DFT results

compound, symmetry, theory, remark, mixing energy relative to PtNiSi and PtPdSi in the P4/nmm structure [meV per atom]
Ni1 Pd3 Pt4 Si4, "I4̄2m, tetragonal", WC, doubtful: it includes the strain energy of another functional's geometry, 11.58